First-principles data

## Ar at the Σ3 (112)[11̄0] symmetric tilt grain boundary of bcc Mo, Mo substitutional site, 1.4 Å off the boundary plane, 1 solute/0.73 nm²
r²SCAN results
remark: this method missed its lab check
segregation energy from a substitutional site in bulk Mo (negative if bound): -0.75 eV